First-principles data

orthorhombic tridymite (SiO2) (C2221, orthorhombic); LDA (remark: doubtful); hole mass (harmonic mean over directions): 2.241 m_e
AgScF4 (R-3m, rhombohedral); LDA (remark: doubtful); hole mass (harmonic mean over directions): 3.526 m_e
SnGe5N8 (Pm, monoclinic); LDA (remark: doubtful); hole mass (harmonic mean over directions): 5.138 m_e
cubic perovskite LaAlO3, strained +3.38% in shear between [001] and [110]; WC (remark: doubtful); hole mass (harmonic mean over directions): 0.928 m_e
YGa3Al2N6 (P3m1, trigonal); LDA; hole mass (harmonic mean over directions): 0.843 m_e
Mg3HgSTe3 (Pmm2, orthorhombic), uniaxial strain ε = +1% along [100]; vdW-DF2; hole mass (harmonic mean over directions): 0.348 m_e
SrCaSn2O6 (Imm2, orthorhombic); LDA (remark: doubtful); hole mass (harmonic mean over directions): 1.944 m_e
Al2InGaO6 (P-6m2); PBEsol (remark: doubtful); hole mass (harmonic mean over directions): 1.770 m_e